Calculated properties

Task: estimate the the study of a defect (r²SCAN, against HSE06's band edges, with one trapped carrier's self-interaction removed) result for the Na_i defect in Pb3TiO5 (P21).
Answer: defect formation energy for a midgap Fermi level, minimized over the allowed atomic chemical potentials 1.24 eV and interstitial formation energy at mid-gap (elemental reference) -0.41 eV

Q: What does the study of a defect (r²SCAN+rVV10, against HSE06's band edges) give for the Co_i defect in AgMg2AlTe4 (I-42m)?
A: The defect formation energy for a midgap Fermi level, minimized over the allowed atomic chemical potentials is 2.10 eV and the interstitial formation energy at mid-gap (elemental reference) is 2.07 eV.